First-principles data

- hexagonal Hf2Ni12P7 in P-6, no. 174, substitutional W on the Hf site (18-fold site), 1 in 4: PBEsol density of states within about 0.4 eV of the Fermi level 0.456 states/eV per atom
- tetragonal SrRh2SiGe in I4mm, no. 107, neutral Rh monovacancy, 25-atom cell: r²SCAN mean outward shift of the defect site's first shell of neighbours -0.193 Å, largest shift of a host atom 0.297 Å